* CsPaIrO6 (space group Imma): HSE06 hybrid DFT calculated band-gap energy 1.48 eV
* LaIrPt (space group Imma): r2SCAN meta-GGA imaginary part of the dielectric constant due to interband transitions at 0.5 eV 45, imaginary part of the dielectric constant due to interband transitions at 0.75 eV 31, imaginary part of the dielectric constant due to interband transitions at 1 eV 31, imaginary part of the dielectric constant due to interband transitions at 1.25 eV 38, imaginary part of the dielectric constant due to interband transitions at 1.5 eV 48, imaginary part of the dielectric constant due to interband transitions at 2 eV 27